DFT results

KHF2 (Pnnm), (001) surface
functional: r2SCAN+rVV10
surface energy: 0.30 J/m²

Hf3Ru2Au4 (I4/mmm)
functional: r²SCAN
energy of formation: -0.53 eV per atom

MoS2, doped with 10^19.2 cm⁻³ P and 10^16.6 cm⁻³ O, grown at 1100 °C with anion share 0.55 and 10^−4 bar of hydrogen, annealed at 600 °C
functional: our DFT code (r2SCAN)
remark: hydrogen from H2 or its compound with the anion, whichever gives it the lower chemical potential; an upper limit
log10 of the compensating charge per cm³: 12

tetragonal Cu2ZnSiTe4 (I-42m, no. 121)
functional: HSE06+D3
volume: 25.5 Å³ per atom

cubic Rb2SeF6 (Fm-3m, no. 225)
functional: r2SCAN+rVV10
computed band gap: 4.63 eV

CuI, doped with 10^15.5 cm⁻³ Li, grown at 350 °C with anion share 0.8 and 10^0 bar of hydrogen
functional: VASP (PBEsol with hybrid band edges)
remark: hydrogen from H2 or its compound with the anion, whichever gives it the lower chemical potential
log10 of the holes per cm³: 19.21
acceptor level: 0.150 eV
log10 of the solubility per cm³: 21.44
supersaturation: -0.734 eV

CsCaP (R-3m)
functional: r2SCAN+rVV10
energy of formation: -0.88 eV per atom

Zr2Tl2N (P-3m1)
functional: r2SCAN+rVV10
net moment: 0.00 μB per atom